First-principles data

PBE gives D022 TiAl3 (I4/mmm) (+1.5% biaxial strain in the (001) plane, other dimensions held) (remark: without LO-TO splitting) an ω<sub>max</sub>(Γ) of 322 cm-1.

PBEsol predicts that Y3Cu2Au (P-3m1) has a cell volume per atom of 20.9 A^3/atom.

PBEsol gives HfWC<sub>2</sub> (P-3m1) a resistivity ρ at 300 K of 55.9 micro-ohm cm.

LDA gives ordered Cd<sub>0.5</sub>Zn<sub>0.5</sub>S (P-4m2) a CBM effective mass of 0.13 m₀.